Simulation summary

formula & system & theory & remark & result \\
\hline
bare, unpassivated NiSi(010) (space group No. 62, Pnma setting, b shortest) & Ru atom (bonded to 4 O, and to Ni of the surface) of intact adsorbed RuO4, θ = 0.89 nm⁻² & r2SCAN+rVV10 & the thin slab distorts; the surface is metastable, as it has a lower form; partly dissociated, with a bond stretched by over 18%; at best metastable, as a reacted form is lower & smallest bond length d(Ru–O) 1.79 angstrom; maximum Ru–O bond length 2.08 angstrom; r(Ru_ads–Ni_surf) 2.76 angstrom; z coordinate relative to the highest non-hydrogen atom of the slab without adsorbate 1.5 angstrom \\
α-cristobalite SiO2(101) with 2.4 OSiMe3 and 2.4 OH per nm² & Ru atom (in O4Ru; bonded to 4 O) of reacted RuO4 (turned into CH3O4Ru (with CH3 from the slab, on Si)), coverage 0.61 per nm² & r2SCAN+rVV10 & one of several forms of this termination; other products may be lower & smallest bond length d(Ru–O) 1.67 angstrom; maximum Ru–O bond length 1.87 angstrom; z coordinate relative to the highest non-hydrogen atom of the slab without adsorbate -0.8 angstrom \\